First-principles data

Task: estimate the SevenNet-l3i5 (machine-learned potential) result for a neutral Ga monovacancy (V_Ga) in Al5Ga2BAs8 [Fmm2] (32-atom cell, from the pure elements).
Answer: defect formation enthalpy ΔHf 2.04 eV

Task: estimate the r²SCAN+SOC result for a neutral Cd monovacancy (V_Cd) in Hg2CdTe3 [Pmm2] (24-atom cell, from the pure elements) (remark: doubtful: it includes the strain energy of another functional's geometry).
Answer: defect formation enthalpy ΔHf 2.29 eV

Q: What does PBEsol give for a neutral La monovacancy (V_La) in Ni9La2Si [Cmmm] (36-atom cell, from the pure elements)?
A: The defect formation enthalpy ΔHf is 4.83 eV.

Q: What does r2SCAN give for a neutral Mg monovacancy (V_Mg) (site 4 of 4) in Sn6Pt5Mg4 [Cm] (45-atom cell, from the pure elements)?
A: The defect formation enthalpy ΔHf is 2.37 eV.

Task: estimate the PET-OMat-S (machine-learned potential) result for a neutral Pd vacancy (site 5 of 6) in Pd15AuIn4 [P4/mmm] (40-atom cell, from the pure elements).
Answer: defect formation enthalpy ΔHf 0.98 eV

Q: What does r²SCAN+rVV10 give for a neutral Mn monovacancy (V_Mn) in MnCa3N3 [Cmcm] (56-atom cell, from the pure elements)?
A: The defect formation enthalpy ΔHf is 5.38 eV.

Q: What does r2SCAN give for neutral interstitial Cu (Cu_i) in BiSc2LiO6 [R3] (40-atom cell, from the pure elements)?
A: The defect formation enthalpy ΔHf is 0.32 eV.

Task: estimate the PET-MAD-S 1.6 (machine-learned potential) result for a neutral Ga monovacancy (V_Ga) (site 5 of 5) in Ga5In2P2As5 [Cm] (42-atom cell, from the pure elements).
Answer: defect formation enthalpy ΔHf 3.52 eV

Q: What does r2SCAN give for a neutral Ga vacancy (site 2 of 2) in Ga6AlAs7 [R3] (42-atom cell, from the pure elements) (remark: doubtful)?
A: The defect formation enthalpy ΔHf is 3.74 eV.

Q: What does vdW-DF2 give for a neutral Ni monovacancy (V_Ni) (4-fold site) in Ni3Pt2B2 [C2/m] (35-atom cell, from the pure elements) (remark: doubtful: it includes the strain energy of another functional's geometry)?
A: The defect formation enthalpy ΔHf is -0.46 eV.

Task: estimate the LDA result for a neutral Ge vacancy in Ni5GeSi [P4/mmm] (28-atom cell, from the pure elements) (remark: doubtful: it includes the strain energy of another functional's geometry).
Answer: defect formation enthalpy ΔHf 4.24 eV

Q: What does r²SCAN+SOC give for a neutral Ti vacancy in Zr3TiN4 [Cmmm] (32-atom cell, from the pure elements)?
A: The defect formation enthalpy ΔHf is 2.54 eV.

Task: estimate the HSE06 result for neutral interstitial N (N_i) in SnSc8Sb5 [I-4] (28-atom cell, from the pure elements) (remark: doubtful: it includes the strain energy of another functional's geometry).
Answer: defect formation enthalpy ΔHf -0.57 eV

Task: estimate the HSE06 result for a neutral Si interstitial (Si_i) in Zn4CaSi3 [P4/mmm] (32-atom cell, from the pure elements) (remark: doubtful: it includes the strain energy of another functional's geometry).
Answer: defect formation enthalpy ΔHf 2.95 eV

Q: What does r2SCAN give for a neutral Sc monovacancy (V_Sc) (site 2 of 6) in Sc3MgN [P1] (30-atom cell, from the pure elements)?
A: The defect formation enthalpy ΔHf is 3.07 eV.

Task: estimate the AM05 result for neutral interstitial H (H_i) in BiSnCa2O6 [R3] (30-atom cell, from the pure elements) (remark: doubtful: it includes the strain energy of another functional's geometry).
Answer: defect formation enthalpy ΔHf 1.18 eV

Task: estimate the r2SCAN result for a neutral Nb-on-K antisite in KNbO3 [Amm2] (30-atom cell, from the pure elements).
Answer: defect formation enthalpy ΔHf 3.40 eV

Task: estimate the r2SCAN result for a neutral Cr vacancy in WCr2 [Fd-3m] (24-atom cell, Cr-rich).
Answer: defect formation enthalpy ΔHf 1.62 eV

Task: estimate the PBEsol result for a neutral Pd monovacancy (V_Pd) in PdY2Ca [P4/mmm] (32-atom cell, from the pure elements).
Answer: defect formation enthalpy ΔHf 2.21 eV

Q: What does MACE-MPA-0 (machine-learned potential) give for a neutral Si interstitial (Si_i) in Si11C [Pmm2] (48-atom cell, Si-rich)?
A: The defect formation enthalpy ΔHf is 0.67 eV.

Task: estimate the WC result for a neutral Ba antisite on the Pd site (Ba_Pd) in PdBaP [P-6m2] (24-atom cell, from the pure elements) (remark: doubtful: it includes the strain energy of another functional's geometry).
Answer: defect formation enthalpy ΔHf 1.75 eV

Q: What does BEEF-vdW give for a neutral O monovacancy (V_O) in CuY3O [Cmcm] (30-atom cell, from the pure elements) (remark: doubtful: it includes the strain energy of another functional's geometry)?
A: The defect formation enthalpy ΔHf is 6.18 eV.

Q: What does AM05 give for a neutral Pd antisite on the In site (Pd_In) in InPd2Zr3 [P4/mmm] (24-atom cell, from the pure elements) (remark: doubtful: it includes the strain energy of another functional's geometry)?
A: The defect formation enthalpy ΔHf is 0.25 eV.

Q: What does WC give for a neutral Sc antisite on the Hf site (Sc_Hf) (8-fold site) in NbHf2ScO8 [I-4] (24-atom cell, from the pure elements) (remark: doubtful: it includes the strain energy of another functional's geometry)?
A: The defect formation enthalpy ΔHf is 2.66 eV.